Task: estimate the MACE-MPA-0 (machine-learned potential) result for rhombohedral Cu2AgIn4 in R-3m, No. 166.
Answer: stiffness matrix element C44 20.19 GPa, isotropic Poisson ratio (VRH) 0.360, longitudinal acoustic velocity (polycrystalline average) 3.127 km/s, transverse wave speed cT in a polycrystalline solid 1.461 km/s and θD from the mean sound velocity 175.5 K

Q: What does r²SCAN give for tetragonal Ta5Mn4Ni in P4/mmm, No. 123?
A: The stiffness matrix element C44 is 89.76 GPa, the isotropic Poisson ratio (VRH) is 0.319, the longitudinal acoustic velocity (polycrystalline average) is 5.250 km/s, the transverse wave speed cT in a polycrystalline solid is 2.706 km/s and the θD from the mean sound velocity is 373.0 K.

Q: What does PET-OMAD-S (machine-learned potential) give for tetragonal Nb5Cu3 in P4/mmm, No. 123?
A: The stiffness matrix element C44 is 72.67 GPa, the isotropic Poisson ratio (VRH) is 0.406, the longitudinal acoustic velocity (polycrystalline average) is 4.849 km/s, the transverse wave speed cT in a polycrystalline solid is 1.933 km/s and the θD from the mean sound velocity is 262.6 K.

Task: estimate the PET-OMat-S (machine-learned potential) result for rhombohedral Ta3Nb4Ir6 in R-3m, No. 166.
Answer: stiffness matrix element C44 89.78 GPa, isotropic Poisson ratio (VRH) 0.295, longitudinal acoustic velocity (polycrystalline average) 5.060 km/s, transverse wave speed cT in a polycrystalline solid 2.727 km/s and θD from the mean sound velocity 354.6 K

Task: estimate the PET-OMat-S (machine-learned potential) result for tetragonal Sc4Sb2PSe in P4/mmm, No. 123.
Answer: stiffness matrix element C44 28.53 GPa, isotropic Poisson ratio (VRH) 0.260, longitudinal acoustic velocity (polycrystalline average) 5.195 km/s, transverse wave speed cT in a polycrystalline solid 2.958 km/s and θD from the mean sound velocity 345.5 K

Task: estimate the rigid-ion Morse (force field) result for Sr4ZnO5 in I4/m.
Answer: stiffness matrix element C44 33.19 GPa, isotropic Poisson ratio (VRH) 0.266, longitudinal acoustic velocity (polycrystalline average) 5.159 km/s, transverse wave speed cT in a polycrystalline solid 2.914 km/s and θD from the mean sound velocity 387.0 K

Task: estimate the MACE-MPA-0+D3(BJ) (machine-learned potential) result for Mg4Zn3O7 in R-3m.
Answer: stiffness matrix element C44 74.48 GPa, isotropic Poisson ratio (VRH) 0.276, longitudinal acoustic velocity (polycrystalline average) 7.596 km/s, transverse wave speed cT in a polycrystalline solid 4.226 km/s and θD from the mean sound velocity 658.9 K

Q: What does MACE-MPA-0 (machine-learned potential) give for BaCoC2O6 in R-3m?
A: The stiffness matrix element C44 is 11.59 GPa, the isotropic Poisson ratio (VRH) is 0.350, the longitudinal acoustic velocity (polycrystalline average) is 4.962 km/s, the transverse wave speed cT in a polycrystalline solid is 2.385 km/s and the θD from the mean sound velocity is 341.0 K.